| compound | symmetry | method | result |
|---|---|---|---|
| 4H-NbSe2 | P-6m2 | r2SCAN+rVV10 | elongation ratio of the Wulff shape 1; degree of flatness of the equilibrium particle shape 4.64; surface area fraction of the dominant form on the equilibrium crystal shape 56 %; Wulff-averaged surface energy 0.41 J/m²; formation energy of a 5-nanometer particle -0.902 eV per atom |
| CaLaRh₂Al₄ | P2₁/m | PBEsol | net magnetic moment μ 0.0 μ_B/atom |